First-principles data

Calculations on a Mo vacancy near the interface of amorphous HfO2 on monolayer MoS2 (3.0 Å into the monolayer MoS2 from interface 1, at a site bonded to 6 S) with HSE06+D3(BJ) (remark: one site in one model; the carrier is trapped on other atoms nearby; this method missed its lab check) yield an isotropic part of the 95Mo hyperfine tensor at the atom with the largest spin, charge state -1 of 50.1 MHz.
Calculations on Mo_Al near the a-Al2O3/monolayer MoS2 interface (4-coordinated site (all O) in amorphous Al2O3, 2.3 Å away from interface 1) with HSE06+D3(BJ) (remark: one site in one model; this method missed its lab check) yield an isotropic part of the 95Mo hyperfine tensor at the atom with the largest spin, charge state +1 of 97.9 MHz.